## bare amorphous HfO2, bis(cyclopentadienyl)ruthenium adsorbed, 1.19 nm² cell, gas at 10 Pa
transition-state theory on rev-vdW-DF2//r2SCAN+rVV10 results
remark: this method missed its lab check on desorption; one patch of a glass that a learned potential made
log10 θeq of the intact molecule at 250 °C, neglecting reactions: -4.3

## native cobalt oxide, modelled as wurtzite CoO(0001) with 5.7 bridging OH/nm², tricarbonyl(cycloheptatriene)molybdenum adsorbed, 1.40 nm² cell, gas at 10 Pa
transition-state theory on rev-vdW-DF2//r2SCAN+rVV10 results
remark: not checked against measurements; includes a rearrangement of the surface; the adsorbed molecule has a nearly broken bond; this method nearly closes the oxide's gap
log10 θeq of the intact molecule at 250 °C, neglecting reactions: -4.0

## pristine W(110), dimethylbis(methylcyclopentadienyl)hafnium adsorbed on a full inhibitor layer of butanethiol (bound by BuSH → C4H9S* + ½ H2; 6.1 per nm²), 1.48 nm² cell, gas at 10 Pa
transition-state theory on rev-vdW-DF2//r2SCAN+rVV10 results
remark: not checked against measurements; with estimated vibrations
log10 θeq of the intact molecule at 250 °C, neglecting reactions: -11.2

## hydroxylated hexagonal La2O3(0001) (10.0 OH/nm²), MoCl5 adsorbed on a full inhibitor layer of butanethiol (bound by BuSH + OH* → C4H9S* + H2O; 5.8 per nm²), 1.20 nm² cell, gas at 10 Pa
transition-state theory on HSE06-D3(BJ)//r2SCAN+rVV10 results
remark: not checked against measurements; its electronic state is in doubt; the slab has a lower form; the surface has many forms, and lower ones may exist; with estimated vibrations
log10 θeq of the intact molecule at 400 °C, neglecting reactions: -10.1

## pristine Cu(111), dimethylbis(methylcyclopentadienyl)hafnium adsorbed on a full inhibitor layer of butanethiol (bound by BuSH → C4H9S* + ½ H2; 6.1 per nm²), 1.48 nm² cell, gas at 10 Pa
transition-state theory on rev-vdW-DF2//r2SCAN+rVV10 results
remark: not checked against measurements; with estimated vibrations
log10 θeq of the intact molecule at 250 °C, neglecting reactions: -11.1

## amorphous SiO2 with 4.1×10¹⁴ OH/cm², HfCl4 adsorbed on a full inhibitor layer of octylphosphonic acid (bound by OctPO3H2 + OH* → PC8H18O3* + H2O; 4.1 per nm²), less one molecule per cell,, 1.45 nm² cell, gas at 10 Pa
transition-state theory on HSE06-D3(BJ)//r2SCAN+rVV10 results
remark: not checked against measurements; it binds more strongly between the inhibitors; one patch of a glass that a learned potential made; rates may be too high at low temperature; the reference layer relaxed to a lower form; the slab has a lower form; with estimated vibrations
log10 θeq of the intact molecule at 250 °C, neglecting reactions: -6.3

## bare TiN(100) slab, Mo(CO)6 adsorbed on a full inhibitor layer of acetic acid (bound by AcOH → C2H3O2* + ½ H2; 5.6 per nm²), 1.78 nm² cell, gas at 10 Pa
transition-state theory on rev-vdW-DF2//r2SCAN+rVV10 results
remark: not checked against measurements; with estimated vibrations
log10 θeq of the intact molecule at 250 °C, neglecting reactions: -9.8

## pristine Co(0001), MoO2Cl2 adsorbed on a full inhibitor layer of butylphosphonic acid (bound by BuPO3H2 → PC4H10O3* + ½ H2; 5.4 per nm²), 1.47 nm² cell, gas at 10 Pa
transition-state theory on r2SCAN+rVV10 results
remark: not checked against measurements; with estimated vibrations
log10 θeq of the intact molecule at 400 °C, neglecting reactions: -10.3

## 4H-SiC(0001), with one OH on each top Si atom, bis(cyclopentadienyl)ruthenium adsorbed, 0.98 nm² cell, gas at 10 Pa
transition-state theory on ωB97M-V//r2SCAN+rVV10 results
remark: not checked against measurements; on the hexagonally stacked one of this polytype's two terraces
log10 θeq of the intact molecule at 250 °C, neglecting reactions: -7.1

## pristine Mo(110), AlCl3 adsorbed on a full inhibitor layer of butanethiol (bound by BuSH → C4H9S* + ½ H2; 5.9 per nm²), 1.54 nm² cell, gas at 10 Pa
transition-state theory on r2SCAN+rVV10 results
remark: not checked against measurements; with estimated vibrations
log10 θeq of the intact molecule at 250 °C, neglecting reactions: -7.8

## non-crystalline Si3N4 with 4.3 surface NH2 and 4.3 surface NH per square nanometer, tetrakis(dimethylamido)hafnium adsorbed on a full inhibitor layer of 1,2-ethanedithiol (bound by ethanedithiol + NH2* → C2H5S2* + NH3; 3.4 per nm²), 1.16 nm² cell, gas at 10 Pa
transition-state theory on HSE06-D3(BJ)//r2SCAN+rVV10 results
remark: not checked against measurements; one patch of a glass that a learned potential made; the reference layer relaxed to a lower form; the slab has a lower form; with estimated vibrations
log10 θeq of the intact molecule at 250 °C, neglecting reactions: -8.0

## pristine Ru(0001), triisobutylaluminium adsorbed on a full inhibitor layer of aniline (bound by aniline → C6H6N* + ½ H2; 1.9 per nm²), 1.57 nm² cell, gas at 10 Pa
transition-state theory on rev-vdW-DF2//r2SCAN+rVV10 results
remark: not checked against measurements; with estimated vibrations
log10 θeq of the intact molecule at 250 °C, neglecting reactions: 0.0

## amorphous Al2O3 with 7.2×10¹⁴ OH/cm², MoOF4 adsorbed on a full inhibitor layer of acetylacetone (enol) (bound by Hacac + OH* → C5H7O2* + H2O; 3.6 per nm²), less one molecule per cell,, 1.11 nm² cell, gas at 10 Pa
transition-state theory on r2SCAN+rVV10 results
remark: not checked against measurements; one patch of a glass that a learned potential made; the slab has a lower form; with estimated vibrations
log10 θeq of the intact molecule at 400 °C, neglecting reactions: -4.4

## hydroxylated monoclinic ZrO2(-111), with 4.5 bridging OH per nm², bis(acetylacetonato)dioxomolybdenum adsorbed, 1.33 nm² cell, gas at 10 Pa
transition-state theory on ωB97M-V//r2SCAN+rVV10 results
remark: not checked against measurements; includes a rearrangement of the surface
log10 θeq of the intact molecule at 250 °C, neglecting reactions: 0.0

## bare Pt(111), (1,3-cyclohexadiene)(p-cymene)ruthenium adsorbed, 1.07 nm² cell, gas at 10 Pa
transition-state theory on r2SCAN+rVV10 results
remark: crowded by its periodic images; its electronic state is in doubt; the adsorbed molecule has a nearly broken bond
log10 θeq of the intact molecule at 250 °C, neglecting reactions: 0.0

## rutile SnO2(110) with 4.7 nm⁻² terminal OH and 4.7 nm⁻² bridging OH, MoO2Cl2 adsorbed, 1.29 nm² cell, gas at 10 Pa
transition-state theory on rev-vdW-DF2//r2SCAN+rVV10 results
remark: not checked against measurements; sensitive to the slab's thickness
log10 θeq of the intact molecule at 250 °C, neglecting reactions: -7.9

## bare WC(0001), ending in W, tetrakis(dimethylamido)hafnium adsorbed on a full inhibitor layer of aniline (bound by aniline → C6H6N* + ½ H2; 3.4 per nm²), less one molecule per cell,, 0.88 nm² cell, gas at 10 Pa
transition-state theory on rev-vdW-DF2//r2SCAN+rVV10 results
remark: not checked against measurements; crowded by its periodic images; the layer has a lower form; with estimated vibrations
log10 θeq of the intact molecule at 250 °C, neglecting reactions: -6.2

## amorphous InGaZnO4 with 6.9 OH per nm², MoF6 adsorbed, 1.16 nm² cell, gas at 10 Pa
transition-state theory on rev-vdW-DF2//r2SCAN+rVV10 results
remark: not checked against measurements; a lower, reacted state exists; includes a rearrangement of the surface; one patch of a glass that a learned potential made; the slab has a lower form
log10 θeq of the intact molecule at 250 °C, neglecting reactions: 0.0

## bare β-Mo2N(001), MoCl5 adsorbed, 1.44 nm² cell, gas at 10 Pa
transition-state theory on optB88-vdW//r2SCAN+rVV10 results
remark: not checked against measurements; its electronic state is in doubt; r2SCAN+rVV10's magnetism here may be an artefact; the slab has a lower form
log10 θeq of the intact molecule at 250 °C, neglecting reactions: 0.0

## bare Ta(110), HfCl4 adsorbed on a full inhibitor layer of aniline (bound by aniline → C6H6N* + ½ H2; 2.4 per nm²), 1.23 nm² cell, gas at 10 Pa
transition-state theory on optB88-vdW//r2SCAN+rVV10 results
remark: not checked against measurements; with estimated vibrations
log10 θeq of the intact molecule at 250 °C, neglecting reactions: -5.6

## bare Ir(111), bis(ethylcyclopentadienyl)ruthenium adsorbed, 1.02 nm² cell, gas at 10 Pa
transition-state theory on optB88-vdW//r2SCAN+rVV10 results
remark: not checked against measurements; crowded by its periodic images; the adsorbed molecule has a nearly broken bond
log10 θeq of the intact molecule at 250 °C, neglecting reactions: 0.0

## AlN(0001), with NH2 on three in four of the top Al atoms and NH3 on the rest, carrying the product of Mo(PhEt)2 → Mo(PhEt)* + PhEt, H2 adsorbed, 1.00 nm² cell, gas at 10 Pa
transition-state theory on r2SCAN+rVV10 results
remark: not checked against measurements; its electronic state is in doubt; the polar slab has an unscreened field; the precursor's own reaction is doubtful
log10 θeq of the intact molecule at 250 °C, neglecting reactions: -7.0

## disordered RuO2 layer on Ru(0001), with 3.8 OH per nm² (a model of ruthenium's native oxide), carrying the product of O-H* + MoF6 → O-MoF5* + HF, H2 adsorbed, 1.57 nm² cell, gas at 10 Pa
transition-state theory on rev-vdW-DF2//r2SCAN+rVV10 results
remark: not checked against measurements; its electronic state is in doubt; one patch of a glass that a learned potential made; the precursor's own reaction is doubtful
log10 θeq of the intact molecule at 250 °C, neglecting reactions: -8.1

## bare Pnma-NiSi(010) (b < a, c), bis(ethylcyclopentadienyl)ruthenium adsorbed on a full inhibitor layer of butanethiol (bound by BuSH → C4H9S* + H*; 4.4 per nm²), less one molecule per cell,, 1.13 nm² cell, gas at 10 Pa
transition-state theory on r2SCAN+rVV10 results
remark: not checked against measurements; a better pose may have been missed; the reference layer relaxed to a lower form; the slab has a lower form; with estimated vibrations
log10 θeq of the intact molecule at 250 °C, neglecting reactions: -9.0